[r2SCAN+D4] MoSi₂ (space group P6₃/mmc): ρ_calc = 5.49 g/cm3, formation energy ΔE_cp relative to the most competing phases = 344 meV atom⁻¹, total DOS at the Fermi energy = 0.14 per eV per atom; vs experiment: MoSi2 (tetragonal, I4/mmm): density 6.24 g/cm³ (X-ray density)
[r2SCAN] Tl₂HgS₄ (space group I-42m): ρ_calc = 6.51 g/cm3, formation energy ΔE_cp relative to the most competing phases = 73 meV atom⁻¹, cohesive energy per atom = 2.54 eV atom⁻¹
[r2SCAN+U] CsNiO2 (space group Cmce): ρ_calc = 4.54 g/cm3, formation energy ΔE_cp relative to the most competing phases = 50 meV atom⁻¹
[r2SCAN] Si₁₅C₁₂N₄ (space group I-43m): ρ_calc = 3.21 g/cm3, formation energy ΔE_cp relative to the most competing phases = 47 meV atom⁻¹, cohesive energy per atom = 6.30 eV atom⁻¹
[r2SCAN+rVV10] In₅Se₂S₄ (space group R-3m): ρ_calc = 5.52 g/cm3, formation energy ΔE_cp relative to the most competing phases = 74 meV atom⁻¹, cohesive energy per atom = 3.46 eV atom⁻¹, total DOS at the Fermi energy = 0.17 per eV per atom
[r2SCAN] PbAl₂O₄ (space group Ama2): ρ_calc = 5.47 g/cm3, cohesive energy per atom = 5.75 eV atom⁻¹; vs experiment: PbAl2O4 (P21): density 5640 kg/m³
[r2SCAN] KNa₃Ta₄Si₈O₂₈ (space group P1): ρ_calc = 4.15 g/cm3, formation energy ΔE_cp relative to the most competing phases = 21 meV atom⁻¹, cohesive energy per atom = 6.44 eV atom⁻¹
[r2SCAN] Cu₂₁OTe₁₆ (space group Pm): ρ_calc = 7.23 g/cm3, formation energy ΔE_cp relative to the most competing phases = 49 meV atom⁻¹, cohesive energy per atom = 3.26 eV atom⁻¹, total DOS at the Fermi energy = 0.42 per eV per atom
[r2SCAN+rVV10] Tc2Se3S (space group P-1): ρ_calc = 6.38 g/cm3, formation energy ΔE_cp relative to the most competing phases = 31 meV atom⁻¹, cohesive energy per atom = 4.69 eV atom⁻¹
[r2SCAN+rVV10] LiTi₄Ru₆SnSb₃ (space group R3m): ρ_calc = 8.99 g/cm3, formation energy ΔE_cp relative to the most competing phases = 54 meV atom⁻¹, cohesive energy per atom = 5.47 eV atom⁻¹
[r2SCAN] ErCo₂Zn₂C (space group P4/mmm): ρ_calc = 9.02 g/cm3, formation energy ΔE_cp relative to the most competing phases = 89 meV atom⁻¹, total DOS at the Fermi energy = 0.29 per eV per atom
[r2SCAN] AuSbS2 (space group P3121): ρ_calc = 6.59 g/cm3, formation energy ΔE_cp relative to the most competing phases = 71 meV atom⁻¹, cohesive energy per atom = 3.13 eV atom⁻¹
[r2SCAN+U] Cs₃KFeCrO₈ (space group P3m1): ρ_calc = 3.95 g/cm3, formation energy ΔE_cp relative to the most competing phases = 41 meV atom⁻¹
[r2SCAN+U] NaMoO2 (space group P63/mmc): ρ_calc = 5.31 g/cm3, formation energy ΔE_cp relative to the most competing phases = 12 meV atom⁻¹
[rev-vdW-DF2] Bi₂PTe₃IBr₂ (space group P31m): ρ_calc = 6.09 g/cm3, formation energy ΔE_cp relative to the most competing phases = 45 meV atom⁻¹
[r2SCAN+rVV10] K₄Pd (space group Cmcm): ρ_calc = 1.57 g/cm3, formation energy ΔE_cp relative to the most competing phases = 66 meV atom⁻¹, cohesive energy per atom = 1.57 eV atom⁻¹, total DOS at the Fermi energy = 0.52 per eV per atom